Computed values

formula & system & method & remark & formation energy standard deviation among defect sites, charge +1 [eV] \\
\hline
Cl on O's site in amorphous In-Ga-Zn oxide (In:Ga:Zn = 1:2:1) & Fermi level at the conduction band minimum, against ½Cl2 and ½O2 & DD-PBE0 & a learned potential made the glass; not checked against measurements & 0.54 \\